Calculated properties

formula, space group, system, theory, remark, result
monoclinic YNbO4, "P21, monoclinic", "neutral Nb-site vacancy, 24-atom cell, chemical potentials of the pure elements", revPBE, doubtful: it includes the strain energy of another functional's geometry, E_form 13.52 eV
hexagonal BN, "P-6m2, hexagonal", "sheet, 3-layer slab", rev-vdW-DF2, -, ionisation energy 5.95 eV